Q: What does HSE06 give for NbVSe5 [Pnma, orthorhombic]?
A: The V/N is 32.6 Å3/atom.